With DFT-r2SCAN, we obtain for cubic RbMoO<sub>3</sub> in Pm-3m an enthalpy of formation of -2.12 eV/atom. Calculations on orthorhombic CsCuSe<sub>4</sub> in P2<sub>1</sub>2<sub>1</sub>2<sub>1</sub> with r2SCAN+rVV10 yield an enthalpy of formation of -0.48 eV/atom. With DFT-r2SCAN, we obtain for monoclinic LiCa<sub>3</sub>Ni<sub>8</sub>O<sub>16</sub> in Pm an enthalpy of formation of -1.61 eV/atom. With r2SCAN+rVV10, we obtain for triclinic (OF<sub>2</sub>)(PF<sub>5</sub>) in P-1 an enthalpy of formation of -1.89 eV/atom. With r2SCAN+rVV10, we obtain for trigonal InTe<sub>2</sub> in P-3m1 an enthalpy of formation of -0.24 eV/atom. Calculations on BaSr3In5Ga3Ge15 in R3 with r2SCAN+rVV10 yield an enthalpy of formation of -0.29 eV/atom. Calculations on cubic MgNbRuIn in F-43m with r2SCAN+rVV10 yield an enthalpy of formation of -0.18 eV/atom. With DFT-r2SCAN, we obtain for rhombohedral ZrTiC<sub>2</sub> in R-3m an enthalpy of formation of -0.93 eV/atom. With DFT-r2SCAN, we obtain for tetragonal Ba<sub>4</sub>Nb<sub>3</sub>O<sub>10</sub> in I4/mmm an enthalpy of formation of -3.08 eV/atom. With DFT-r2SCAN, we obtain for cubic Sc<sub>2</sub>RuIr in Fm-3m an enthalpy of formation of -0.91 eV/atom. Calculations on tetragonal ScZrN<sub>2</sub> in P4/mmm with DFT-r2SCAN yield an enthalpy of formation of -2.08 eV/atom. With DFT-r2SCAN, we obtain for CaNiCo2O6 in Cmcm an enthalpy of formation of -1.70 eV/atom. With DFT-r2SCAN, we obtain for hexagonal Zr<sub>3</sub>TeSe<sub>2</sub> in P-6m2 an enthalpy of formation of -1.36 eV/atom. With DFT-r2SCAN, we obtain for scheelite SrWO<sub>4</sub> in I4<sub>1</sub>/a an enthalpy of formation of -2.89 eV/atom. Experiment gives it a formation enthalpy of -1639.7 kJ/mol (tetragonal, 298 K). Calculations on orthorhombic LiMg<sub>3</sub>Pd<sub>3</sub>GeSb<sub>2</sub> in Imm2 with r2SCAN+rVV10 yield an enthalpy of formation of -0.62 eV/atom. With DFT-r2SCAN, we obtain for TaFeAs in F-43m an enthalpy of formation of -0.38 eV/atom.